DFT results

HSE06 on r²SCAN geometries gives an O atom (bonded to 4 In; 3.61 Å from the defect) at an O vacancy with one H 3.1 Å away (charge -1; as H on metal; the missing O was bonded to 4 In; the metals nearest to the vacant site are In at 1.7 Å, In at 1.9 Å, In at 2.2 Å, In at 3.1 Å and In at 3.7 Å) in amorphous In-Ga-Zn oxide (In:Ga:Zn = 10:1:1) (remark: such values missed their lab check; a learned potential made the glass; it may ionize in a larger cell; metals trap two of the electrons, and in HSE06 such forms are almost never as stable as charge +1) a ¹⁷O quadrupolar coupling constant C_Q of -0.87 MHz.
r²SCAN+rVV10 predicts that a 3-atom Nb cluster on monolayer 1T-PtSe2 (lowest form found, unreacted with the surface) (remark: this method missed its lab check; rests on an intact structure that is metastable against reacting with the surface) has an E_form per atom (vs. bulk metal) of 2.43 eV and an average binding energy per atom of the supported cluster, free-atom reference (positive = bound) of 4.33 eV.
transition-state theory with Eckart tunneling on ωB97M-V//ωB97X-D3(BJ) predicts that O + Ta(CH₃O)₅ → OH + Ta(CH₃O)₄(HCHO) (abstraction, gas phase) (remark: not checked against measurements; overstated, as the saddle lies below the reactants) has a log10 of the reaction efficiency k/k_coll at 100 °C in the high-pressure limit of 0.0, a log10 of the reaction efficiency k/k_coll at 200 °C in the high-pressure limit of -0.3, a log10 of the reaction efficiency k/k_coll at 300 °C in the high-pressure limit of -0.8 and a log10 of the reaction efficiency k/k_coll at 400 °C in the high-pressure limit of -1.1.
r²SCAN+rVV10 predicts that the reaction Zr-O + H2S → Zr-SH + H-O of one molecule with one Zr-O bond in non-crystalline ZrO₂ (one bond chosen for a low-lying TS, d(Zr–O) = 2.01 Å, ∠Zr–O–Zr = 99° and 151° from this bond, 6 O on the attacked Zr, 3 Zr on the leaving O) (remark: not checked against measurements; a learned potential made the glass; other bonds change too; the search is unsure in glasses with a metal) has an energy of the molecular precursor state relative to the gas-phase molecule plus the empty glass of 1.12 eV.